Calculated properties

ScMoO2 (space group R-3m), (10-10) surface, 4.4 Å film; DFT (LDA); WF 4.31 eV
rhombohedral MgCaSbI (space group R-3m); HSE12+SOC; calculated min. direct gap 2.785 eV; hole conductivity effective mass (directional harmonic mean) 0.369 m₀
stannite Cu2ZnGeS4 (space group I-42m), Ni substituting for Zn, 1 in 4; optB88-vdW (remark: doubtful: the moment doesn't fit the electron count, so bands are partly filled on this k-mesh); net μ<sub>spin</sub> per cell 1.333 μB; largest atomic spin magnetic moment 0.793 μB
rhombohedral Mo<sub>6</sub>SrS<sub>8</sub> (space group R-3), P<sub>S</sub> (3-fold site), 1 in 16; hybrid DFT (HSE06); N(E) within ~0.4 eV of E<sub>F</sub> 0.323 states/eV per atom
monoclinic ordered BeCl<sub>1.5</sub>I<sub>0.5</sub> (space group Cm), Cu<sub>Be</sub>, 1 in 12; rVV10; net μ<sub>spin</sub> per cell 1 μB; largest atomic spin magnetic moment 0.416 μB
tetragonal In<sub>4</sub>AgY<sub>5</sub> (101) (space group P4/mmm), 10.5 Å film; DFT (r2SCAN); WF 3.73 eV
hexagonal Ga<sub>3</sub>IrMg<sub>3</sub>Ge<sub>2</sub> (10-10) (space group P-62m), 17.7 Å film; DFT (PBEsol); surface energy σ 0.88 J m⁻²
Mn5Si3-type Y<sub>5</sub>Si<sub>3</sub>, Sn<sub>Si</sub>, 1 in 12; HSE12s; N(E) within ~0.4 eV of E<sub>F</sub> 0.474 states/eV per atom
Mg8RhAu3 (space group C2/m); PET-MAD-S 1.6 (machine-learned potential); E<sub>form</sub> -0.44 eV per atom
orthorhombic LiO (001) (space group Pnma), 12.3 Å film; HISS (remark: doubtful: it includes the strain energy of another functional's geometry); surface energy σ 0.95 J m⁻²
In3PAs2 (space group P63mc), neutral F interstitial, 36-atom cell, from the pure elements; DFT (r2SCAN); energy of formation -2.32 eV
wurtzite-stannite SnHgAg<sub>2</sub>Se<sub>4</sub>, Mo<sub>Ag</sub>, 1 in 8; DFT (LDA) (remark: doubtful: it includes the strain energy of another functional's geometry); energy of substitution 1.86 eV